Computed values

| Compound | System | Functional | Remark | Result |
|---|---|---|---|---|
| (10-14)-oriented MgCl2 surface | ligand transfer Cl* + Si(CH3)3(NMe2) → NMe2* + SiCl(CH3)3, which hands NMe2 to a top Mg atom (originally bonded to 5 Cl), surface unit cell of 1.56 nm² | RPBE//r²SCAN+rVV10 | r2SCAN+rVV10 missed its lab check on barriers | activation barrier (from the adsorbed state) 2.18 eV; transition-state energy (relative to the separated reactants) 2.29 eV; reverse barrier (from the adsorbed products) 0.30 eV |
| hydrogen-passivated germanium (001) surface with 2×1 periodicity | reaction GeH3SiH3(g) + H* → GeH3* + SiH4(g) (exchange with a surface group; the two bonds swap partners) at a surface Sn atom next to Ge, surface cell area 2.56 nm² | RPBE//r²SCAN+rVV10 | not checked against measurements | activation barrier (from the adsorbed state) 1.38 eV; transition-state energy (relative to the separated reactants) 1.72 eV; overall barrier (largest rise from any state to a later one, desorption included) 1.72 eV |